Calculations on CsCuF3 (space group I4/mcm) with r²SCAN yield a CBM effective mass of 3.80 m_0.

With r²SCAN, we obtain for neodymium oxyhydride (space group P4/nmm) a main component Vzz of the EFG tensor at O of -0.61 ×10²¹ V/m², an asymmetry parameter η of the O EFG tensor of 0.43, an O quadrupolar coupling constant CQ (absolute value) of 0.375 MHz, a highest nuclear quadrupole resonance frequency of oxygen of 0.109 MHz, a main component Vzz of the EFG tensor at H of -0.093 ×10²¹ V/m² and an asymmetry parameter η of the H EFG tensor of 0.32.

With r²SCAN, we obtain for Cu2Au3Zn2 (space group C2/m) a main component Vzz of the EFG tensor at Cu of -2.64 ×10²¹ V/m², an asymmetry parameter η of the Cu EFG tensor of 0.92, a Cu quadrupolar coupling constant CQ (absolute value) of 14.0 MHz, a highest nuclear quadrupole resonance frequency of copper of 7.93 MHz, a main component Vzz of the EFG tensor at Zn of 6.56 ×10²¹ V/m² and an asymmetry parameter η of the Zn EFG tensor of 0.07.

Calculations on TlCuGa2Br8 (space group P-3) with HSE yield a calculated Eg of 3.16 eV.

Calculations on Zr3VS8 (space group R-3m) with r²SCAN+rVV10 yield an atomic volume of 22.2 Å3/atom.

With r²SCAN, we obtain for Ba3Zn3In8 (space group Immm) an In 5p orbital occupancy per atom of 2.5 and an In 5p-band center vs. EF (occupied states) of -2.56 eV.

With r²SCAN+rVV10, we obtain for CaY2Te2Se2 (space group P2/m) a single-crystal elastic constant C44 of 27.8 GPa, a single-crystal elastic constant C55 of 30.3 GPa, a single-crystal elastic constant C66 of 32.0 GPa, a single-crystal elastic constant C15 of -9.8 GPa, a single-crystal elastic constant C25 of 9.0 GPa and a single-crystal elastic constant C35 of -5.0 GPa.

With r²SCAN, we obtain for Ti4BC2 (space group Cmcm) an average interband ε₂ between 800 and 2500 nm of 26.

With r²SCAN, we obtain for YScPt4Ga2 (space group P-6m2) an ε2 at 3 eV excluding the intraband (Drude) term of 12 and an ε2 at 5 eV excluding the intraband (Drude) term of 9.3.

With r²SCAN+U, we obtain for RaMn(AsO4)2 (space group C2/m) a formation energy from the elements of -1.95 eV atom⁻¹.

Calculations on Ba5Ca2Nb3O15 (space group I4/m) with r²SCAN yield a Ba 5d projected DOS at the Fermi level (states/eV per Ba atom) of 0.033, a Ca 3d projected DOS at the Fermi level (states/eV per Ca atom) of 0.017, a Nb 4d projected DOS at the Fermi level (states/eV per Nb atom) of 0.005 and an O 2p projected DOS at the Fermi level (states/eV per O atom) of 0.47.

With r²SCAN+U shifted to the HSE06 gap, we obtain for SrMgCo(PO4)2 (space group P-1) a zero-frequency electronic refractive index of 1.67, an optical permittivity ε_opt of 2.80, a n at 589 nm of 1.69, an optical anisotropy Δn in the long-wavelength limit of 0.026, an optical anisotropy Δn (589 nm) of 0.029 and an Abbe number of 67.

With r²SCAN, we obtain for ScV2Ru3 (space group P4/mmm) a V local moment of 0.40 μ_B.

With r²SCAN, we obtain for WRh9Ga2 (space group P4/mmm) an unscreened plasma frequency of 4.32 eV, a Fermi velocity vF (rms) of 3.26 ×10⁵ m/s, a λ × ρ0 of 9.46 ×10⁻¹⁶ Ω m², a lowest plasma frequency ωp of 3.24 eV, an ωp,max of 4.77 eV and a ρ × λ (best axis) of 7.85 ×10⁻¹⁶ Ω m².

Calculations on Ge3TeSe2 (space group P21/m) with r²SCAN+rVV10 yield a formation energy from the elements of -0.11 eV atom⁻¹.

With r²SCAN, we obtain for La2Pt12Ga7 (space group P-6) an unscreened plasma frequency of 2.54 eV, a Fermi velocity vF (rms) of 3.53 ×10⁵ m/s, a λ × ρ0 of 29.7 ×10⁻¹⁶ Ω m², a lowest plasma frequency ωp of 2.07 eV, an ωp,max of 3.29 eV and a ρ × λ (best axis) of 19.3 ×10⁻¹⁶ Ω m².

With r²SCAN, we obtain for Mn2Pd3Au4 (space group C2/m) a density of states at the Fermi level with spin-orbit coupling of 0.31 per eV per atom.

Calculations on Sr2Ti2O5 (space group Pbam) with r²SCAN+U yield a total magnetic moment per atom of 0.00 μ_B/atom.

Calculations on MgSi16O32 (space group P2/m) with r²SCAN yield a Si 3p orbital occupancy per atom of 0.9, a DOS-weighted average of E − E_VBM over occupied Si 3p states of -8.33 eV, an O 2p orbital occupancy per atom of 5.0 and a DOS-weighted average of E − E_VBM over occupied O 2p states of -6.34 eV.

With r²SCAN, we obtain for Sr2MnTe2F2 (space group P-4m2) an effective hole mass parallel to the ab plane of 0.63 m_0.

With r²SCAN, we obtain for MgHfIrIn (space group P4mm) a Pugh ratio (K/G) of 1.63, a vl of 3.75 km s⁻¹, a transverse sound velocity of 2.18 km s⁻¹, a vm of 2.42 km s⁻¹, a Debye temperature θD of 271 K and a minimum lattice thermal conductivity κ_min of 0.64 W m-1 K-1.

With r²SCAN, we obtain for ZnMoN2 (space group P63/mmc) an effective hole mass parallel to the ab plane of 0.77 m_0 and a hole eff. mass (c direction) of 0.86 m_0.

With r²SCAN+rVV10, we obtain for pentahydrite (MgSO4·5H2O) an electron DOS mass mde of 0.51 m_0, an effective density of states in the conduction band at 300 K of 9.2e+18 per cm³, a spacing of the two lowest CBs of 1.46 eV, a hole mass of 48 m_0, an effective hole mass for density of states calculations of 20 m_0 and an effective density of states in the valence band at 300 K of 2.2e+21 per cm³.

With r²SCAN, we obtain for ZrMnIr (space group Imma) a minimum Mn–Mn interatomic distance of 2.51 angstrom, a closest Mn–Ir contact distance of 2.58 angstrom and a closest Zr–Mn contact distance of 2.99 angstrom.